Calculated properties

[r2SCAN] zincblende SiC, B_Si–B_C complex, 3C polytype, charge +1, C3v symmetry, atom: the defect's B nearest to Si, with 3 Si as neighbours (remark: a nearby empty level may soften the modes too much; may depend on the cell's size and k-points): on-site force constant (stiffest axis, with all other atoms held) = 24.4 eV/Å², on-site force constant (middle axis, with all other atoms held) = 18.2 eV/Å², on-site force constant (softest axis, with all other atoms held) = 4.90 eV/Å²
[r2SCAN] HfZrO4 (Pc), C on O's site next to Ti on Hf's site, polar orthorhombic phase, Hf and Zr in alternate (001) planes, charge -2, at a 4-fold site of O, C1 symmetry, atom: the defect's C, with 1 Ti, 2 Zr, 1 Hf and 4 O as neighbours: on-site force constant (stiffest axis, with all other atoms held) = 28.7 eV/Å², on-site force constant (middle axis, with all other atoms held) = 18.0 eV/Å², on-site force constant (softest axis, with all other atoms held) = 15.1 eV/Å²
[r2SCAN] zinc-blende InP (F-43m), Mg on In's site next to P on In's site, charge 0, C1 symmetry, atom: the defect's Mg, with 4 P as neighbours (remark: further local modes may be missing): on-site force constant (stiffest axis, with all other atoms held) = 7.21 eV/Å², on-site force constant (middle axis, with all other atoms held) = 6.29 eV/Å², on-site force constant (softest axis, with all other atoms held) = 5.10 eV/Å²
[r2SCAN] zincblende CdTe (No. 216), F_Te defect, charge +1, C2v symmetry, atom: the defect's F, with 2 Cd as neighbours: on-site force constant (stiffest axis, with all other atoms held) = 7.48 eV/Å², on-site force constant (middle axis, with all other atoms held) = 2.21 eV/Å², on-site force constant (softest axis, with all other atoms held) = 0.81 eV/Å²